[HSE06 hybrid DFT] Li9BiSb2 [Immm], (001) surface, 13.9 Å film: theoretical lowest direct bandgap = 1.330 eV